DFT results

Formula	Space group	Case	Method	Remark	Formation energy [eV]
Fe3Al5	P4/mmm	neutral Fe vacancy (site 1 of 2), 32-atom cell, Al-rich	PET-OMat-S (machine-learned potential)	-	0.72
monoclinic B4PAs2Sb	No. 8	neutral boron vacancy (next to 1 As, 2 P and 1 Sb), 48-atom supercell, referenced to the pure elements	HSE06	doubtful: it includes the strain energy of another functional's geometry	2.92
orthorhombic InGa4Te7 (indium gallium telluride)	No. 31	neutral tellurium vacancy (site 3 of 4), 24-atom supercell, referenced to the pure elements	MS1	doubtful: it includes the strain energy of another functional's geometry	1.17
monoclinic TaWMo2N4 (tantalum tungsten molybdenum nitride)	No. 5	neutral molybdenum vacancy (site 2 of 2), 24-atom supercell, referenced to the pure elements	optB88-vdW	doubtful: it includes the strain energy of another functional's geometry	-1.29
orthorhombic Lu5Sn3O (lutetium tin oxide)	No. 69	neutral oxygen vacancy, 36-atom supercell, referenced to the pure elements	r2SCAN+rVV10	-	6.77
orthorhombic B3P2As	No. 25	neutral boron vacancy (site 3 of 4), 24-atom supercell, referenced to the pure elements	MS0	-	3.66
TaNb2WS8	P-6m2	neutral S vacancy (site 3 of 4), 48-atom cell, from the pure elements	PET-OMat-S (machine-learned potential)	doubtful: it includes the strain energy of another functional's geometry	2.43
rhombohedral Hf2Te3 (hafnium telluride)	No. 148	neutral nitrogen in an interstitial position, 30-atom host supercell, Te-rich regime	PET-MAD-S 1.6 (machine-learned potential)	-	-1.08
orthorhombic Ga2AlSb3 (gallium aluminum antimonide)	No. 25	neutral aluminum-on-gallium antisite (site 2 of 3), 24-atom supercell, referenced to the pure elements	SevenNet-l3i5+D3(BJ) (machine-learned potential)	-	0.01
monoclinic In6Se3S2	No. 12	neutral selenium vacancy (6-fold site), 33-atom supercell, referenced to the pure elements	optB88-vdW	doubtful: it includes the strain energy of another functional's geometry	1.89
TaNb2W4Mo	Pmmm	neutral Mo vacancy, 32-atom cell, from the pure elements	SevenNet-0 (machine-learned potential)	-	2.55
LaRuPd2Al4	R-3m	neutral Pd-on-Al antisite (13-fold site), 32-atom cell, from the pure elements	r2SCAN+SOC	doubtful: it includes the strain energy of another functional's geometry	1.39
monoclinic Y4SnPTe2	No. 10	neutral tellurium vacancy (site 1 of 2), 32-atom supercell, referenced to the pure elements	PET-OMAD-S (machine-learned potential)	-	3.78
tetragonal Sr-In-Ga compound SrIn6Ga2	No. 123	neutral indium-on-strontium antisite, 36-atom supercell, referenced to the pure elements	r2SCAN	-	2.35
tetragonal Ti-Nb-Co-Al compound TiNbCo4Al2	No. 115	neutral aluminum-on-titanium antisite, 32-atom supercell, referenced to the pure elements	r2SCAN+rVV10	-	-0.16
monoclinic Ga4TeSe3	No. 11	neutral gallium vacancy (site 1 of 4), 32-atom supercell, referenced to the pure elements	MACE-MPA-0+D3(BJ) (machine-learned potential)	-	2.16
tetragonal La2IrNi4Sb3 (lanthanum iridium nickel antimonide)	No. 115	neutral nickel-on-antimony antisite (4-fold site), 30-atom supercell, referenced to the pure elements	HSE06	doubtful: it includes the strain energy of another functional's geometry	1.81
Pb5Sn3Te8	Cmmm	neutral Sn vacancy (site 2 of 2), 32-atom cell, from the pure elements	optB86b-vdW	doubtful: it includes the strain energy of another functional's geometry	1.73
orthorhombic La-Zn-Al compound LaZnAl	No. 44	neutral lanthanum vacancy (site 1 of 2), 24-atom supercell, referenced to the pure elements	r2SCAN+D3(BJ)-ATM	-	2.76
In4Al2N5As	Cm	neutral As-on-In antisite (site 3 of 4), 36-atom cell, from the pure elements	HSE06	doubtful: it includes the strain energy of another functional's geometry	2.04
tetragonal Sr-Ir-Pt-Ga compound Sr2Ir3PtGa4	No. 115	neutral platinum-on-gallium antisite (site 1 of 3), 30-atom supercell, referenced to the pure elements	HSE06	doubtful: it includes the strain energy of another functional's geometry	1.13
Nb4AuZnC2	P-6m2	neutral C interstitial, 32-atom cell, from the pure elements	r2SCAN	-	1.08
Sn2Ge2SSe7	Pm	neutral H interstitial, 24-atom cell, from the pure elements	LDA	doubtful: it includes the strain energy of another functional's geometry	-0.31
In2Al4N5As	P3m1	neutral Al vacancy (site 2 of 4), 48-atom cell, from the pure elements	r2SCAN	doubtful	0.58